Task: estimate the PBE0-D3(BJ) result for gaseous CH3C(CH3)NCHCH2.
Answer: shortest C–H bond 1.080 Å, d_max(C-H) 1.09 Å, nearest-neighbour C–C distance 1.330 Å, longest C-C bond length 1.51 Å, shortest C–N bond 1.280 Å and d_max(C-N) 1.39 Å